Computed values

1. Ca<sub>3</sub>Y<sub>2</sub>Si<sub>3</sub>O<sub>12</sub> (Ia-3d, no. 230): r²SCAN electron DOS mass m<sub>de</sub> 0.68 m0, N<sub>c</sub> at 300 K 1.4e+19 cm^-3, CB1–CB2 separation 0.92 eV, hole effective mass 3.8 m0, m*<sub>DOS</sub>,h 4.2 m0, VB effective density of states at 300 K 2.2e+20 cm^-3
2. Mo3Mn3Si2 (R32): r²SCAN (ρλ)_max (worst transport axis) 19.6 ×10⁻¹⁶ Ω m²